Simulation summary

According to r²SCAN on HSE06 geometries, phosphorus substituting for nitrogen paired with phosphorus substituting for nitrogen (P(N)–P(N)) in GaN (gallium(III) nitride) (charge +1, spin 1/2, about Cs symmetry, nucleus: Ga with 3 N at 1.92 to 1.93 Å and 1 P at 2.24 Å, 2.24 Å from the atom with the most spin, mean of 2 alike) (remark: this charge is never the stable one; the isotropic part lacks core polarization; in a test radical the isotropic part was over 25% off the all-electron value) has a Fermi contact term for ⁶⁹Ga of -27.1 MHz and a Ga-69 dipolar hyperfine constant A_dip (A∥ = A_iso + 2A_dip) of -1.50 MHz.